{"compound": "Cu on Cu(100) at +2% strain, at 355 K and 0.1 ML/s", "method": "PBE hop and exchange barriers with kinetic Monte Carlo", "fraction of atoms intermixed into the seed by exchange [%]": 0.0}